First-principles data

Formula	Symmetry	System	Method	Remark	Result
La₂Ni₄GaSi₃	P-4m2	-	LDA	-	DOS within ~0.4 eV of EF 0.708 states/eV per atom
NbWS₃Te	Pmm2	-	HISS	-	DOS within ~0.4 eV of EF 0.252 states/eV per atom
Ho₂SbO₂	I4/mmm	-	PBEsol+SOC	-	DOS within ~0.2 eV of EF 1.508 states/eV per atom; maximum atom-resolved spin moment 3.633 Bohr magnetons; largest magnitude of the atomic orbital moment μL 3.765 Bohr magnetons
Fe3Pd13	Amm2	Pt substituting for Pd (site 3 of 7), 1 in 26	GGA-PBEsol	-	DOS within ~0.4 eV of EF 0.987 states/eV per atom; spin polarisation in the vicinity of the Fermi level -30.00 %; net magnetic moment of the simulation cell (spin only) 28.1 Bohr magnetons; maximum atom-resolved spin moment 3.313 Bohr magnetons
Sr₂Rh₄Sn₃Sb	C222	Ga atom occupying a Sn lattice site (Ga_Sn) (5-fold site), 1-in-9 replacement	GGA-PBEsol	-	DOS within ~0.4 eV of EF 0.533 states/eV per atom
Ba₂AuO₂Br	R-3m	-	DD-RSH-CAM	-	calculated largest spacing between adjacent energy levels near the Fermi level 5.037 eV; calculated energy separation between the highest filled and lowest empty states 5.037 eV
Sr₂Ir₄ZnSn₃	P-4m2	neutral Ir vacancy defect (Vac_Ir) (site 2 of 3), 30-atom supercell, referenced to the pure elements	PET-OMat-S (machine-learned potential)	-	defect formation energy 0.51 eV
Ru₆GaGe	P-6m2	-	GGA-PBEsol	-	ΔHf 0.09 eV atom⁻¹
KHSe₃	P-1	(100)-oriented surface, 18.9 Å slab	LDA	-	calculated minimum direct band gap 0.975 eV
Mg2Pd3AuZn10	Cm	-	r²SCAN	-	DOS within ~0.4 eV of EF 0.280 states/eV per atom; formation energy referenced to the Immm phases of MgPd₂Zn₅ and MgAu₂Zn₅ 1.423 meV per atom
ZrNbW₄	F-43m	-	MS1	-	DOS within ~0.4 eV of EF 0.586 states/eV per atom
Mg₂C₃	C2/m	(010)-oriented surface, 7.0 Å slab	N12	-	electron affinity χ 2.23 eV
CuMn2Se4	Fd-3m	neutral Se-on-Cu antisite, 28-atom cell	r2SCAN+rVV10	-	DOS within ~0.4 eV of EF 0.349 states/eV per atom; spin polarisation in the vicinity of the Fermi level 88.93 %; net magnetic moment of the simulation cell (spin only) 29 Bohr magnetons; maximum atom-resolved spin moment 3.930 Bohr magnetons
CdHgSSe	P3m1	neutral Se vacancy defect (Vac_Se) (site 2 of 3), 36-atom supercell, referenced to the pure elements	AM05	doubtful: it includes the strain energy of another functional's geometry	defect formation energy 1.87 eV
Cs₂MnF₂Cl₄	I4/mmm	neutral Mn vacancy defect (Vac_Mn), 36 atoms per supercell	HSE06	doubtful: the cell's symmetry or starting geometry may have kept it from a lower structure	calculated largest spacing between adjacent energy levels near the Fermi level 0.611 eV; calculated energy separation between the highest filled and lowest empty states 0.000 eV
BeHgS2	Pna21	(100) surface, 12.8 Å film	HSE06	-	surface energy σ 0.31 J m⁻²
BaAu	Pnma	Zn atom occupying an Au lattice site (Zn_Au), 1-in-16 replacement	r²SCAN	-	lattice parameter a 8.426 Å; unit-cell parameter b 4.967 Å; c lattice constant 6.435 Å; mean dopant–neighbour distance over the 9 closest atoms 3.346 Å; change in average atomic volume 0.459 %
Mg2Au	Pnma	neutral Mg vacancy (site 1 of 2), 24-atom cell	r²SCAN	-	average outward displacement of the defect's nearest neighbors -0.057 Å; maximum host-atom displacement Δr_max 0.513 Å
MgSc4AgZn2	R-3m	(11-20) surface, 4.8 Å film	HSEsol	-	calculated E_gap 0.00 eV
Sr₃SeTe₂	C2/m	P atom occupying a Se lattice site (P_Se), 1-in-5 replacement	r²SCAN	-	net magnetic moment of the simulation cell (spin only) 0.999 Bohr magnetons; maximum atom-resolved spin moment 0.315 Bohr magnetons
ordered Zr₀.₅Ti₀.₅Se₂	C2/m	-	mBEEF	-	DOS within ~0.4 eV of EF 0.145 states/eV per atom
Cd₆SnO₈	Fm-3m	-	HSE06	-	volume per atom 13.8 A^3/atom
BeZn₃SeTe₃	Cm	(010)-oriented surface, 4.1 Å slab	HISS	-	calculated minimum direct band gap 4.123 eV
L12 PdCu3	Pm-3m	V substituting for Pd, 1 in 8	GGA-PBEsol	-	DOS within ~0.4 eV of EF 0.473 states/eV per atom; spin polarisation in the vicinity of the Fermi level 14.36 %; net magnetic moment of the simulation cell (spin only) 2.552 Bohr magnetons; maximum atom-resolved spin moment 1.716 Bohr magnetons